Computed values

At the DFT-r2SCAN level, Re2Li2CN2 (#194) shows an enthalpy of formation of -0.3 eV/atom.